Computed values

r2SCAN meta-GGA predicts that monoclinic In4Ga2P3SbAs2 [Cm] (remark: doubtful: it includes the strain energy of another functional's geometry) has an enthalpy of formation of -0.34 eV per atom.
r2SCAN meta-GGA gives cubic NbRu2Ti [Fm-3m] (remark: doubtful: it includes the strain energy of another functional's geometry) an enthalpy of formation of -0.50 eV per atom.
PBEsol+D3(BJ) gives triclinic Cs3KTl4O4 [P1] (remark: doubtful: it includes the strain energy of another functional's geometry) an enthalpy of formation of -1.04 eV per atom.
GGA-PBE predicts that AlIn3O6 [R3] has an enthalpy of formation of -1.88 eV per atom.
r2SCAN+SOC predicts that rhombohedral WTi3C4 [R-3m] (remark: doubtful: it includes the strain energy of another functional's geometry) has an enthalpy of formation of -0.80 eV per atom.
PET-OMat-S (machine-learned potential) gives trigonal Li18Si7Ge [P3m1] an enthalpy of formation of -0.26 eV per atom.
DFT-LDA predicts that orthorhombic Pd2SiGe [Pmc21] (remark: doubtful: it includes the strain energy of another functional's geometry) has an enthalpy of formation of -0.52 eV per atom.
GGA-PBE predicts that cubic K2MgZnF6 [Fm-3m] has an enthalpy of formation of -2.92 eV per atom.
PBE+D3(BJ) gives rhombohedral Pb3SiGe2Cl18 [R32] an enthalpy of formation of -1.04 eV per atom.
GGA-PBE predicts that AlTaO4 [Pbcn] (remark: doubtful: it includes the strain energy of another functional's geometry) has an enthalpy of formation of -2.93 eV per atom.
PET-OMAD-S (machine-learned potential) gives an atomically thin sheet of Y4C4I3Br an enthalpy of formation of -1.04 eV per atom.
GGA-PBE predicts that rhombohedral PbCdTe2 [R-3m] has an enthalpy of formation of -0.34 eV per atom.
GGA-PBEsol gives tetragonal Nb3B2 [P4/mbm] an enthalpy of formation of -0.70 eV per atom.
r2SCAN+D3(BJ)-ATM gives NbMo2WTe8 [Pm] (remark: doubtful: it includes the strain energy of another functional's geometry) an enthalpy of formation of -0.29 eV per atom.
GGA-PBE gives cubic GeC7 [P-43m] an enthalpy of formation of 0.72 eV per atom.
optB88-vdW predicts that monoclinic Ni8Al4BiSb3 [Cm] has an enthalpy of formation of -0.21 eV per atom.
GGA-PBEsol gives triclinic Cs4NaLi3Si2O8 [P1] (remark: doubtful: it includes the strain energy of another functional's geometry) an enthalpy of formation of -2.26 eV per atom.
GGA-PBEsol predicts that Ag2PdO2 [Immm] (remark: doubtful: it includes the strain energy of another functional's geometry) has an enthalpy of formation of -0.27 eV per atom.
MACE-MPA-0 (machine-learned potential) predicts that monoclinic SnSi3CGe3 [Pm] has an enthalpy of formation of 0.26 eV per atom.
GGA-PBE predicts that orthorhombic HfVN2 [Pmmn] has an enthalpy of formation of -1.26 eV per atom.
PET-OMat-S (machine-learned potential) predicts that orthorhombic Hf2Ni8AsP3 [Amm2] has an enthalpy of formation of -0.71 eV per atom.
Measurements on Ge3N4 (phase not stated) find a formation enthalpy of -15.7 kcal/mol (298 K). GGA-PBE predicts that Ge3N4 [P31c] (remark: doubtful: it includes the strain energy of another functional's geometry) has an enthalpy of formation of -0.04 eV per atom.
r2SCAN meta-GGA gives rhombohedral La3Pt2 [R-3] an enthalpy of formation of -1.08 eV per atom.
GGA-PBEsol predicts that tetragonal Mg3F2Br4 [I4/mmm] has an enthalpy of formation of -2.11 eV per atom.